First-principles data

With r²SCAN+rVV10, we obtain for Bi2SiSe5 (space group R-3m) a cell volume per atom of 27.9 Å^3/atom.
With DFT (r2SCAN), we obtain for orthorhombic MnCoB4 (manganese cobalt boride) (space group No. 31) a cell volume per atom of 7.2 Å^3/atom.